When PbSiGe$_2$ (Amm2) (uniaxially strained by -1.6% along [100]) is calculated with r2SCAN meta-GGA, the largest Si–ligand distance in the first coordination shell is 2.694 Å and the average strain perpendicular to the loading direction is 0.342 %.
We ran HSE06 hybrid DFT on zinc silicate-V and found that its largest Si–ligand distance in the first coordination shell is 1.697 Å.
When HfNbCoSi$_2$ (C2/m) (ε$_{biax}$ = +3% in the (010) plane) is calculated with r2SCAN meta-GGA, the largest Si–ligand distance in the first coordination shell is 2.873 Å and the perpendicular strain ε$_⊥$ along the (010) normal is -2.974 %.
We ran r2SCAN meta-GGA on ZrNiSi$_3$ (Cmmm) and found that its largest Si–ligand distance in the first coordination shell is 2.350 Å.
When Ti4MoGeSi2 (Imm2) (-1.2% biaxial strain in the (001) plane) is calculated with r2SCAN meta-GGA, the largest Si–ligand distance in the first coordination shell is 2.895 Å and the perpendicular strain ε$_⊥$ along the (001) normal is 1.307 %.
When PbSi$_5$ (Fmm2) (uniaxially strained by -2% along [100]) is calculated with r2SCAN meta-GGA, the largest Si–ligand distance in the first coordination shell is 2.611 Å and the average strain perpendicular to the loading direction is 0.559 %.
When BaAg$_2$SiSe$_2$Te$_2$ (Fmm2) (uniaxially strained by +2% along [001]) is calculated with HSE06 hybrid DFT, the largest Si–ligand distance in the first coordination shell is 2.512 Å and the average strain perpendicular to the loading direction is -0.557 %.
When H-type lanthanum disilicate (uniaxially strained by -1.5% along [010]) is calculated with r2SCAN meta-GGA, the largest Si–ligand distance in the first coordination shell is 1.668 Å and the average strain perpendicular to the loading direction is 0.217 %.
When ordered Si$_{1.5}$Ge$_{0.5}$C$_3$ (Cm) (uniaxially strained by +2.4% along [100]) is calculated with r2SCAN meta-GGA, the largest Si–ligand distance in the first coordination shell is 1.999 Å and the average strain perpendicular to the loading direction is -0.242 %.
When ordered Ge$_{2.5}$Si$_{2.5}$C (Cm) (uniaxially strained by +2.4% along [010]) is calculated with r2SCAN meta-GGA, the largest Si–ligand distance in the first coordination shell is 2.472 Å and the average strain perpendicular to the loading direction is -0.467 %.
We ran r²SCAN+D3(BJ) on copper metasilicate (Pmma) (ε$_{biax}$ = -2.4% in the (001) plane) (remark: not the ground state) and found that its largest Si–ligand distance in the first coordination shell is 1.650 Å and its perpendicular strain ε$_⊥$ along the (001) normal is 3.118 %.
When wurtzite-derived zinc silicon nitride is calculated with HSE06 hybrid DFT, the largest Si–ligand distance in the first coordination shell is 1.749 Å.
When Ca$_3$SiO (Imma) is calculated with r2SCAN meta-GGA, the largest Si–ligand distance in the first coordination shell is 3.585 Å.
When MgCu2SiSe4 (Pmn21) is calculated with r2SCAN meta-GGA, the largest Si–ligand distance in the first coordination shell is 2.300 Å.
We ran r2SCAN meta-GGA on Sr$_3$Zn$_4$Si$_2$ (C2/m) (at 6 GPa) and found that its largest Si–ligand distance in the first coordination shell is 2.455 Å and its volume change is -10.13 %.
We ran r2SCAN meta-GGA on Ge$_2$Si$_2$C (Imm2) (ε$_{biax}$ = -3.6% in the (100) plane) and found that its largest Si–ligand distance in the first coordination shell is 2.314 Å and its perpendicular strain ε$_⊥$ along the (100) normal is 2.417 %.